According to LDA, the (110) surface of IrRh2Pt [P4/mmm] (9.6 Å film) has a calculated band gap of 0.00 eV.